{"formula": "amorphous mixed oxide of indium, gallium and zinc in the atomic proportions 1:4:1", "case": "Zn atom (bonded to 4 O at 1.87 to 2.09 Å), quenched structure 5, no defects", "xc": "LAK on r2SCAN geometries", "remark": "such values missed their lab check; a learned potential made the glass", "quadrupole coupling C_Q of ⁶⁷Zn [MHz]": 26.4}
{"formula": "Mn substitution for Si at the Si-terminated NiSi2(111) ∥ Ti-terminated TiN(111) CSL interface", "case": "area per solute 0.88 nm², supercell with 7:12 surface cells, rotation angle 10.9°, in-plane strains in TiN of -2.8% and -2.8%", "xc": "RPBE", "remark": "the same calculation in r2SCAN missed its lab check; an idealized interface, with no sites tried inside the TiN; the conductor would break within itself first", "Rice-Wang change in the work of separation per solute atom (negative if embrittling) (solute on the NiSi2 fracture surface) [eV]": 0.48}
{"formula": "the aqueous reaction HF + AlCl2(AsH2)(H2O) → AsH3 + AlFCl2(H2O)", "case": "undissociated molecules at 1 mol/L in pure water, no explicit solvent", "xc": "ωB97M-V/SMD//B3LYP-D4", "remark": "checked against only a few measurements; the continuum hydrates HF too weakly", "Gibbs energy of reaction at 25 °C [kJ/mol]": -132.5, "electronic energy of reaction [kJ/mol]": -123.8}
{"formula": "non-crystalline In-Ga oxide of metal composition In:Ga = 1:2", "case": "O atom (bonded to 2 In and 1 Ga; 2.92 Å from the defect) at an O vacancy (charge +2; the missing O was bonded to 1 In and 2 Ga; nearest metals Ga at 2.1 Å, Ga at 2.4 Å, Ga at 2.8 Å, In at 3.2 Å and Ga at 3.4 Å)", "xc": "HSE06 on r2SCAN geometries", "remark": "such values missed their lab check; a learned potential made the glass; includes a lasting rearrangement of the glass", "quadrupole coupling C_Q of ¹⁷O [MHz]": 5.23}
{"formula": "Ag", "sg": "Fm-3m", "case": "Sc on Ag's site at the coherent twin boundary on (111)", "xc": "r2SCAN (VASP)", "relaxation volume (far from the fault) [Å³]": -1.8}
{"formula": "an O vacancy near the interface of amorphous La2O3 on amorphous HfO2", "case": "1.3 Å into the amorphous HfO2 from interface 1, at a site bonded to 3 Hf + 1 La", "xc": "HSE", "remark": "one site in one model; a metastable level; the glass itself may hold the carrier; this method missed its lab check", "transition level above valence band of amorphous La2O3 (0/-1) [eV]": 4.20, "transition level below conduction band of amorphous La2O3 (0/-1) [eV]": 0.53, "transition level above valence band of amorphous HfO2 (0/-1) [eV]": 4.88, "transition level below conduction band of amorphous HfO2 (0/-1) [eV]": 0.68}
{"formula": "gas-phase abstraction MoH2Cp2 + F → MoHCp2 + HF", "xc": "transition-state theory with Eckart tunneling on ωB97M-V//ωB97X-D3(BJ)", "remark": "not checked against measurements; in ωB97M-V at 300 °C it's limited by collisions, so only an upper bound; overstated, as the saddle lies below the reactants", "log10 of the reaction probability per collision (100 °C, high-pressure limit)": 0.0, "log10 of the reaction probability per collision (200 °C, high-pressure limit)": 0.0, "log10 of the reaction probability per collision (300 °C, high-pressure limit)": 0.0, "log10 of the reaction probability per collision (400 °C, high-pressure limit)": 0.0}
{"formula": "clean Ru(0001)", "case": "loss peak (mostly the symmetric C-H stretch of CH3 bonded to C) in the infrared difference spectrum (after less before, reacting groups only, field normal to the surface, 20 cm-1 line width) of the step Et* → CH2=CH2* + H* (earlier: Et is adsorbed alone), computational cell 1.0 nm² in area", "xc": "r2SCAN+rVV10", "remark": "such values missed their lab check in r2SCAN+rVV10; the product may have lower forms", "harmonic wavenumber [cm-1]": 2993}
{"formula": "hydroxylated hexagonal La2O3(0001) with a surface OH concentration of 10.0 × 10¹⁴ cm⁻²", "case": "C atom (in C7H12NOZr; bonded to 3 H and N; one of 2 alike) of the adsorbed product of the step O-Zr(C5H5)(NMe2)2* + H2O → O-Zr(C5H5)(NMe2)(OH)* + HNMe2 (earlier: ZrCp(NMe2)3 binds at O-H and loses NMe2 as HNMe2), areal coverage of 0.83 per square nanometer", "xc": "r2SCAN+rVV10", "remark": "one of several forms of this termination; the surface is metastable, as it has a lower form; the product may have lower forms", "shortest bond length C-H [Å]": 1.10, "longest bond length C-H [Å]": 1.11, "bond length C-N [Å]": 1.45, "height above the adsorbate-free surface's top heavy atom [Å]": 2.2}
{"formula": "RhSi", "sg": "No. 62", "case": "Br bound to the Rh vacancy", "xc": "PBEsol on rescaled r2SCAN geometries", "remark": "not checked against measurements; the lowest interstitial has a host atom off its site, which may take a high barrier to reach; the small cell strains the interstitial, raising its energy", "log10 of the vacancies per host atom needed to trap half of the Br (100 °C)": -50.3, "log10 of the vacancies per host atom needed to trap half of the Br (400 °C)": -27.7, "log10 of the vacancies per host atom needed to trap half of the Br (800 °C)": -17.3}
{"formula": "amorphous mixed oxide of indium, gallium and zinc in the atomic proportions 3:2:1", "case": "In atom (bonded to 6 O at 2.11 to 2.59 Å), quenched structure 6, no defects", "xc": "LAK on r2SCAN geometries", "remark": "such values missed their lab check, which had only other elements; a learned potential made the glass", "quadrupole coupling C_Q of ¹¹⁵In [MHz]": 177}
{"formula": "shorted capacitor of polar (Pca21) Hf0.5Zr0.5O2 (001) on Ti-ended TiN(111) and under Al(111)", "case": "8 cation planes thick, ordered alloy, rock-salt TiN and fcc Al strained to fit the film, abrupt single-domain model, polarization counted from cubic fluorite", "xc": "TASK on r2SCAN+rVV10 geometries", "remark": "not checked against measurements; the top electrode is strained by up to 6.9%; an electrode reconstructed; such voltages were far off in lab checks, mostly with the wrong sign", "built-in voltage (top electron barrier minus bottom, at zero displacement field) [V]": 0.93}
{"formula": "β-Si3N4(0001) at surface densities of 6.0 Cl nm⁻² and 6.0 NH nm⁻²", "case": "etch step (*N)SiCl3 + Cl2(g) → *NCl + SiCl4(g) (Cl2 breaking the last Si-N back bond; once the site has reacted with 2 HCl), simulation box with 1.50 nm² in-plane area", "xc": "r2SCAN+rVV10", "remark": "includes the strain of a crowded layer", "change in the cell's outward dipole (at the transition state, from the surface before the step) [e Å]": -0.10, "change in the cell's outward dipole (after the step, with any gaseous product gone, from the surface before the step) [e Å]": 0.13}
{"formula": "polar Pca2₁ Hf0.5Zr0.5O2 containing Sr on 3.12% of cation sites together with compensating O-site vacancies on 1.56% of O sites", "case": "(001) film biaxially strained by -3%, one Zr16Hf15SrO63 SQS, P reversal in 32 f.u., lowest path found, path unconstrained", "xc": "LDA", "remark": "not checked against measurements; the path passes a structure below both polar states", "switching barrier [meV per formula unit]": 26.4}
{"formula": "AlAs", "sg": "No. 216", "case": "primary As recoil, one 17.2 eV recoil event along [0.75 0.4 1] in a 144-atom cell at 0 K, 4-fold coordinated by Al, launched 54° from the vector to a bonded neighbour, initial line of flight passing 1.4 Å from the As atom 3.8 Å ahead", "xc": "r2SCAN molecular dynamics", "kinetic energy of the struck atom (at 6.4 fs) [eV]": 16.43, "kinetic energy of the struck atom (at 8.13 fs) [eV]": 16.05, "kinetic energy of the struck atom (at 13.45 fs) [eV]": 14.72, "kinetic energy of the struck atom (at 19.02 fs) [eV]": 13.43, "kinetic energy of the struck atom (at 26.86 fs) [eV]": 11.73, "kinetic energy of the struck atom (at 40.01 fs) [eV]": 8.02}
{"formula": "ordered Hf0.5Zr0.5O2", "sg": "No. 7", "case": "N on the O site paired with Ga on the Hf site, polar orthorhombic phase, Hf and Zr in alternate (001) planes, charge -1, spin 1/2, on the O site with 2 Hf and 1 Zr at a mean 2.11 Å, about C1 symmetry, nucleus: Zr with 6 O at 2.02 to 2.31 Å and 1 N at 2.25 Å, 2.25 Å from the atom with the most spin", "xc": "HSE", "remark": "this charge is never the stable one; the isotropic part is numerically unsure by about 3 MHz; the isotropic part lacks core polarization", "principal ⁹¹Zr hyperfine value (smallest in size) [MHz]": 8.67, "principal ⁹¹Zr hyperfine value (middle in size) [MHz]": 10.5, "principal ⁹¹Zr hyperfine value (largest in size) [MHz]": 11.2}
{"formula": "Hf0.5Zr0.5O2:Ti (Pca2₁, Ti on 12.5% of cation sites)", "case": "0% biaxial strain relative to the polar phase's (111) plane, lowest-energy orientation for this phase, one Hf14Zr14Ti4O64 SQS cell", "xc": "GGA-PBEsol", "remark": "not checked against measurements", "shortest edge of the pseudocubic cell [Å]": 4.986, "middle edge of the pseudocubic cell [Å]": 5.029, "longest edge of the pseudocubic cell [Å]": 5.230}
{"formula": "gaseous Sb(OMe)", "case": "name: methoxoantimony", "xc": "binary-encounter-Bethe (BEB) theory on G0W0 levels//ωB97X-D3(BJ)", "remark": "not checked against measurements", "total electron-impact ionization cross section at 70 eV [Å²]": 9.68, "total electron-impact ionization cross section at 100 eV [Å²]": 9.21, "total electron-impact ionization cross section at 200 eV [Å²]": 7.11, "total electron-impact ionization cross section at 500 eV [Å²]": 4.10, "total electron-impact ionization cross section at 1000 eV [Å²]": 2.46}
{"formula": "amorphous In-Ga-Zn oxide (In:Ga:Zn = 2:3:1)", "case": "Ga atom (bonded to 4 O at 1.80 to 1.94 Å), defect-free, quenched sample 5", "xc": "r2SCAN with semicore states", "remark": "such values missed their lab check; a learned potential made the glass", "quadrupole coupling C_Q of ⁷¹Ga [MHz]": 28.1}
{"formula": "bare cubic TaN(100), distorted", "case": "C atom (bonded to H and 2 C; C-C 1.37 to 1.46 Å) of intact adsorbed Pt(MeCp)Me3, coverage 0.65 per nm²", "xc": "RPBE ΔSCF on r2SCAN+rVV10 geometries", "remark": "its lab check passed, but had no case like this; the thin slab distorts; the surface is metastable, as it has a lower form; partly dissociated, with a bond stretched by over 18%; the slab is probably too thin, so it may be 0.4 eV off", "core-level C 1s binding energy (from the Fermi level, calibrated to one measured line) [eV]": 284.27}
{"formula": "wurtzite GaN", "sg": "P63mc", "case": "In on Ga's site next to Mn on Ga's site, charge +2, spin 1, about C1 symmetry, nucleus: Ga with 4 N at 1.92 to 2.05 Å, 3.21 Å from the atom with the most spin", "xc": "HSE", "quadrupole coupling eQVzz/h of ⁶⁹Ga [MHz]": 31.7, "field-gradient asymmetry η": 0.03, "net spin on the atom (in its Voronoi cell) [electrons]": 0.008, "net s spin on the atom (in its PAW sphere) [electrons]": 0.003, "net p spin on the atom (in its PAW sphere) [electrons]": 0.006, "net d spin on the atom (in its PAW sphere) [electrons]": -0.001}
{"formula": "α-quartz GeO2", "sg": "P3121", "case": "interstitial Au, with the pure elements as reservoirs", "xc": "HSE", "remark": "a lower state may be missing; not checked against measurements", "formation energy with Fermi level in mid gap [eV]": 2.31, "most stable charge with Fermi level in mid gap [e]": 1, "formation energy with Fermi level at valence band top (charge +3) [eV]": -2.46, "formation energy with Fermi level at valence band top (charge +2) [eV]": -1.80, "formation energy with Fermi level at valence band top (charge +1) [eV]": -0.48, "formation energy with Fermi level at valence band top (charge -1) [eV]": 8.62}
{"formula": "Al", "sg": "Fm-3m", "case": "S trapped at a vacancy, S next to 9 Al", "xc": "r²SCAN", "remark": "not checked against measurements", "binding energy of interstitial S to the vacancy (positive if they attract, without zero-point energy) [eV]": 2.07, "binding energy of interstitial S to the vacancy (positive if they attract, with zero-point energy) [eV]": 2.11}
{"formula": "hydroxyl-terminated wurtzite ZnO(0001) with bridging OH at a surface density of 5.6 nm⁻²", "case": "surface Zn atom (bonded to 4 O; 1.2 Å below the adsorbate-free surface's top heavy atom; one of 4 alike) beside reacted SiH2Cl2 (split into ClH2Si (on O) and Cl (on Zn)), areal coverage of 0.92 per square nanometer", "xc": "r2SCAN+rVV10", "remark": "the slab has an unscreened polarization field; other products may be lower", "shortest bond length Zn-O [Å]": 1.96, "longest bond length Zn-O [Å]": 2.01}